{"formula": "Ba3Rh on amorphous HfSiO4", "xc": "r2SCAN", "remark": "a learned potential made the glass", "work function of the parted electrode [eV]": 2.261}
{"formula": "Ni3Re on amorphous Al2O3", "xc": "r2SCAN", "remark": "a learned potential made the glass", "work function of the parted electrode [eV]": 4.435, "unrelaxed work of separation [J/m²]": 1.530}
{"formula": "crystalline Ag3Mo on an a-HfO2 substrate", "xc": "r2SCAN", "remark": "a learned potential made the glass", "work function of the parted electrode [eV]": 4.218, "unrelaxed work of separation [J/m²]": 1.251}
{"formula": "crystalline TaWN2 on amorphous ZrO2 with 7 O/nm² between them", "xc": "r2SCAN", "remark": "a learned potential made the glass", "work function of the parted electrode [eV]": 6.697}
{"formula": "crystalline MoTi on an a-HfSiO4 substrate, with 2 interfacial O atoms per nm²", "xc": "r2SCAN", "remark": "a learned potential made the glass", "work function of the parted electrode [eV]": 4.435, "unrelaxed work of separation [J/m²]": 2.806}
{"formula": "Zn3Cd on amorphous HfO2", "xc": "r2SCAN", "remark": "a learned potential made the glass", "work function of the parted electrode [eV]": 3.996, "unrelaxed work of separation [J/m²]": 0.745}
{"formula": "crystalline Au on an a-HfO2 substrate, with 4.5 interfacial O atoms per nm²", "xc": "r2SCAN", "remark": "a learned potential made the glass", "work function of the parted electrode [eV]": 6.493, "unrelaxed work of separation [J/m²]": 2.307}
{"formula": "crystalline V3Nb on an a-Al2O3 substrate", "xc": "r2SCAN", "remark": "a learned potential made the glass", "work function of the parted electrode [eV]": 4.540, "unrelaxed work of separation [J/m²]": 3.682}
{"formula": "CaSr on an a-ZrO2 substrate", "xc": "r2SCAN", "remark": "a learned potential made the glass", "work function of the parted electrode [eV]": 2.714}
{"formula": "largely disordered NbTl on amorphous ZrO2", "xc": "r2SCAN", "remark": "a learned potential made the glass", "work function of the parted electrode [eV]": 3.763, "unrelaxed work of separation [J/m²]": 1.834}
{"formula": "Rh3W on amorphous HfO2", "xc": "r2SCAN", "remark": "a learned potential made the glass", "work function of the parted electrode [eV]": 4.516, "unrelaxed work of separation [J/m²]": 1.842}
{"formula": "crystalline Ti3HfN4 on an a-HfSiO4 substrate, with 7 interfacial O atoms per nm²", "xc": "r2SCAN", "remark": "a learned potential made the glass", "work function of the parted electrode [eV]": 5.273}